Simulation summary

compound  system  method  B-Ga bond length (4 nearest Ga atoms) [Å]  force constant k of the B–Ga stretch (4 nearest Ga atoms) [eV/Å²]
GaP  B incorporated on the P sublattice (BP), charge state -2  r²SCAN  2.07  8.5